Calculated properties

[DFT-r2SCAN] Σ9 (111)/(-1-15)[1-10] asymmetric tilt grain boundary in diamond-cubic Si (remark: from thin grains and few k-points, so it can be tenths of an eV off): highest occupied level relative to the bulk VBM = -0.11 eV, lowest unoccupied level relative to the bulk conduction band minimum = 0.02 eV